Formula	Space group	Case	Theory	Remark	Result
La2MnReIn10	I4/mmm, #139	-	rMS-RPBEl	doubtful: it includes the strain energy of another functional's geometry	formation enthalpy -0.22 eV atom⁻¹
Ga3AlN2As2	P1	-	HSE06	-	calculated band-gap energy 0.00 eV
Cd5ZnS3Se3	Pm, #6	neutral Cd_i, relative to the pure elements, supercell of 24 atoms	AM05	doubtful: it includes the strain energy of another functional's geometry	formation energy E_f 2.56 eV
W2TiVO8	Imm2	neutral O vacancy (site 2 of 4), 36-atom cell	r2SCAN	-	DOS within ~0.4 eV of E_F 0.301 states/eV per atom; spin polarization near the Fermi level 16.30 %; net spin magnetic moment per cell 3.641 Bohr magnetons; maximum spin magnetic moment on a single atom 1.478 Bohr magnetons